First-principles data

compound & symmetry & system & method & remark & result & experimental value \\
\hline
In4AlSb5 & R3m & - & PBEsol & - & Hill-averaged shear modulus G$_H$ 21.26 GPa; Young's modulus (Voigt–Reuss–Hill average) 55.02 GPa; elastic stiffness constant C$_{11}$ 76.00 GPa; elastic stiffness constant C$_{12}$ 31.84 GPa; elastic stiffness constant C$_{13}$ 25.35 GPa; elastic stiffness constant C$_{33}$ 83.48 GPa & - \\
Ir$_2$RuWO$_8$ & Cmmm, #65 & neutral vacant Ir site, 24-site supercell, all Δμ = 0 relative to the elemental phases & LAK & doubtful: it includes the strain energy of another functional's geometry & formation energy 2.08 eV & - \\
LiAsSe2 & C2/m & (110) surface, 5.4 Å film & PBE & - & E$_{vac}$ − E$_{VBM}$ 5.12 eV & - \\
CsCNS & - & thin film exposing the (100) face, ≈8 Å thick, S → Te substitution at the outermost S sites & HSE06@PBE & - & E$_{vac}$ − E$_{VBM}$ 5.69 eV & - \\
Si$_2$Ge$_2$H & - & atomically thin sheet & PBE & - & EA 3.64 eV & - \\
SnSi$_2$CGe$_2$ & P3m1, #156 & P at the C position, 1 of 4 replaced & BLYP+D3(BJ) & - & theoretical E$_{LUMO}$ − E$_{HOMO}$ 0.000 eV & - \\
Ge$_3$Sb$_2$Se$_6$ & Cm, #8 & - & rVV10 & - & near-Fermi-level density of states (DOS, window half-width ≈ 0.4 eV) 0.194 states/eV per atom & - \\
CoCrS$_2$Br$_2$ & - & atomically thin sheet & PET-OMat-S (machine-learned potential) & - & enthalpy of mixing from the two-dimensional end members CrSBr and CoSBr of the same structure type 32.84 meV/atom & - \\
InCu$_2$LaO$_4$(010) surface & C2/m, #12 & 9.1 Å thin film & r2SCAN & - & theoretical VBM–CBM gap 1.61 eV & - \\
In3GaSe3S & Cm & - & rev-vdW-DF2 & - & harmonic mean of the directional hole effective masses 0.197 m_0 & - \\
NiPdSi$_2$(110) surface & P2$_1$/m, #11 & 8.6 Å thin film & r2SCAN & - & WF 4.68 eV & - \\
Ga$_2$PSb(100) surface & Pmn2$_1$, #31 & 6.2 Å thin film & PBE & - & EA 4.54 eV & - \\
Al$_2$Ga$_6$AsP$_5$Sb$_2$ & Pm, #6 & - & PET-OMAD-S (machine-learned potential) & - & Hill-averaged shear modulus G$_H$ 36.12 GPa; Young's modulus (Voigt–Reuss–Hill average) 92.05 GPa; maximum phonon frequency at Γ (simulation cell) 407.4 cm⁻¹; enthalpy of mixing ΔH$_{mix}$ from the R3m end members Ga$_3$AlAs$_3$Sb and Ga$_3$AlP$_3$Sb 0.568 meV/atom & - \\
Al$_{12}$NbTa$_2$Ti & Pmmm, #47 & neutral Ta antisite on the Al site (site 6 of 6), 32-site supercell, all Δμ = 0 relative to the elemental phases & AM05 & doubtful: it includes the strain energy of another functional's geometry & formation energy 1.43 eV & - \\
SrIn$_3$(0001) surface & P6$_3$/mmc, #194 & 10.0 Å thin film & PBE & doubtful: it includes the strain energy of another functional's geometry & surface formation energy 0.52 J m-2 & - \\
AsTaO$_4$ & Pc, #7 & - & PBEsol & - & E$_f$ -2.18 eV/atom & - \\
TiSi & Cmmm & (010) surface, 10.5 Å film & PET-OMat-S (machine-learned potential) & - & surface formation energy 1.03 J m-2 & - \\
rock-salt TaC & Fm-3m & O substituting for C, 1 in 16 & PBE & - & near-Fermi-level density of states (DOS, window half-width ≈ 0.4 eV) 0.305 states/eV per atom & - \\
Sn$_3$Cu$_2$Ag$_{10}$Sb & Pm, #6 & neutral vacant Ag site (site 6 of 10), calculated in a cell of 32 atoms & r2SCAN & - & near-Fermi-level density of states (DOS, window half-width ≈ 0.4 eV) 0.275 states/eV per atom & - \\
theta-alumina & - & neutral vacant Al site (6-fold site), calculated in a cell of 30 atoms & PBE+D3 & - & total magnetization of the cell 3 Bohr magnetons; highest spin magnetic moment among all atomic sites 0.538 Bohr magnetons & - \\
TiSiC$_2$ & R3m, #160 & neutral Ti self-interstitial, calculated in a cell of 28 atoms & PBE & - & max. displacement of host atoms 0.955 Å & - \\
Co$_2$NbScSb$_2$(11$\bar{2}$0) surface & R3m, #160 & 8.3 Å thin film & PBE & doubtful: it includes the strain energy of another functional's geometry & surface formation energy 1.67 J m-2 & - \\
antimony telluride & R$\bar{3}$m, #166 & atomically thin sheet, N = 2 layers & r2SCAN & - & E$_{vac}$ − E$_{VBM}$ 4.66 eV & - \\
zinc-blende CdTe & F-43m & (110) surface, 11.7 Å film & PBE & - & theoretical minimum direct band gap 1.235 eV & bulk CdTe (cubic, F-43m): band gap 1.44 eV (direct) \\
TiLiO$_2$(001) surface & I4$_1$/amd, #141 & 8.4 Å thin film & LDA & - & theoretical VBM–CBM gap 0.00 eV & - \\
Mg2GaAl3O8 & R-3m & neutral Al vacancy, 28-atom cell & r2SCAN+D3(BJ) & - & total magnetization of the cell 3 Bohr magnetons; highest spin magnetic moment among all atomic sites 0.486 Bohr magnetons & - \\
RbHg4As3 & P4/mmm & - & PBE & - & cell length a 5.257 Å; length of lattice vector c 7.999 Å; crystallographic density D$_x$ 8.355 g/cm3; avg. NN distance r$_{NN}$ 2.909 Å; average distance between Hg and its 5 nearest neighbours 2.977 Å & - \\
α-tungsten disilicide(001) surface & - & 11.7 Å thin film & PBEsol & - & near-Fermi-level density of states (DOS, window half-width ≈ 0.2 eV) 0.510 states/eV per atom & - \\
vanadium disulfide & P$\bar{3}$m1, #164 & - & PBEsol & - & near-Fermi-level density of states (DOS, window half-width ≈ 0.2 eV) 0.682 states/eV per atom; avg. Fermi velocity v$_F$ 3.449 10⁵ m/s & - \\
3C-silicon carbide & F$\bar{4}$3m, #216 & - & HSE06 & - & theoretical largest eigenvalue gap in the neighborhood of the Fermi level 2.227 eV; theoretical E$_{LUMO}$ − E$_{HOMO}$ 2.227 eV & band gap 2.2 eV (3C, bulk) \\
AuLaO$_2$ & R$\bar{3}$m, #166 & Ni at the Au position, doped with 14.3% nickel & PBEsol & - & cell length a 3.848 Å; length of lattice vector c 17.50 Å; average distance from the dopant site to its 2 nearest neighbors 1.759 Å; per-atom volume change ΔV/V$_0$ -1.471 % & - \\
chalcopyrite AgInS2 & I-42d & Hg substituting for Ag, 1 in 8 & revTPSS & doubtful: it includes the strain energy of another functional's geometry & substitution energy 0.64 eV & - \\